crystal	symmetry	theory	result
tetragonal Ti₄RhIr	P4/mmm	DFT-r2SCAN	unscreened free-carrier plasma energy ħω_p 3.78 eV; minimum unscreened plasma energy over polarizations 3.04 eV; lowest plasmon frequency 10.54 eV; total solar absorptance of an opaque surface 41 %; visible transmittance T_vis at a film thickness of 10 nm 13 %; spectral width of the indefinite-permittivity range 0.00 eV
tetragonal KAuS₂	P4/mbm	r2SCAN+rVV10 shifted to the HSE06 gap	refractive index at 589 nm (E ⊥ c) 2.53; refractive index along the c axis at 589 nm 3.45
orthorhombic GeNb₄Te₄	Pbam	r2SCAN+rVV10	number of 4s electrons per germanium atom in filled states 1.1; mean energy of the filled germanium 4s states measured from the Fermi level -10.12 eV; number of 4p electrons per germanium atom in filled states 2.7; number of 4d electrons per niobium atom in filled states 4.3; mean energy of the filled niobium 4d states measured from the Fermi level -2.25 eV; number of 5s electrons per tellurium atom in filled states 1.8
monoclinic Ba₂Mg₃Sn₄	C2/m	DFT-r2SCAN	d_NN(Mg–Sn) 2.90 Å; smallest tin–tin separation d_min 2.90 Å; d_NN(Ba–Sn) 3.58 Å
rhombohedral La₃Rh₇Sn₂	R-3m	DFT-r2SCAN	smallest rhodium–rhodium separation d_min 2.65 Å; d_NN(Rh–Sn) 2.65 Å; d_NN(La–Rh) 3.17 Å; d_NN(La–Sn) 3.27 Å
triclinic C₁₅H₁₂O₇	P-1	r2SCAN+rVV10	avg. Bader vol. (C) 8.5 Å³; avg. Bader vol. (H) 5.5 Å³; avg. Bader vol. (O) 15.9 Å³
tetragonal SrCoRuSi₂	I-4m2	DFT-r2SCAN	interband part of Im ε(ω) at a photon energy of 0.5 eV 31; interband part of Im ε(ω) at a photon energy of 0.75 eV 18; interband part of Im ε(ω) at a photon energy of 1 eV 20; interband part of Im ε(ω) at a photon energy of 1.25 eV 20; interband part of Im ε(ω) at a photon energy of 1.5 eV 16; interband part of Im ε(ω) at a photon energy of 2 eV 13
monoclinic Ti₂VO₅(OH)	P2₁/c	r2SCAN+U	VBM offset between the two spin channels 1.63 eV; energy separation between the spin-up and spin-down conduction band minima 0.29 eV